Calculated properties

* elemental lithium in Im-3m, #229, under 3 GPa: PET-OMAD-S (machine-learned potential) bulk modulus B 22 GPa; vs measured: Li (bcc, Im-3m) at ambient pressure: bulk modulus 12 GPa
* InGaP2 in P4/mmm: DFT-PBEsol bulk modulus B 89 GPa
* rocksalt tantalum(IV) carbide: DFT-PBEsol bulk modulus B 346 GPa; vs measured: bulk modulus 283 GPa (rock salt, single crystal, from measured single-crystal elastic constants)
* Ge2STe in R3m, -0.5% biaxial strain in the (0001) plane: rev-vdW-DF2 bulk modulus B 40 GPa